{"compound": "TlInSSe", "space_group": "No. 160", "method": "DFT-PBE", "conduction-band effective mass [m_e]": 0.23}